Simulation summary

SnNb [P213], (2 1 0) slab
functional: r2SCAN
remark: perhaps lowered by a distortion
surface energy: 1.48 J/m2

InPF6 [R-3], (10-11) slab
functional: r2SCAN+rVV10
surface energy: 0.22 J/m2

Co5Mn6Ge [Cmmm], (1 3 2) slab
functional: r2SCAN
surface energy: 2.15 J/m2

Ca5Ge2N6 [C2/c], (11-2) surface
functional: r2SCAN
surface energy: 1.00 J/m2

irarsite (IrAsS) [P213], (201) surface
functional: r2SCAN+rVV10
remark: may be polar
surface energy: 2.18 J/m2

ThBa3Te7 [Imm2], (0 1 0) slab
functional: r2SCAN+rVV10
surface energy: 0.43 J/m2

Fe5Ir3 [R-3m], (0001) surface
functional: r2SCAN+rVV10
surface energy: 2.67 J/m2

Ga3ZnPr [I-4m2], (1 0 3) slab
functional: r2SCAN
surface energy: 0.87 J/m2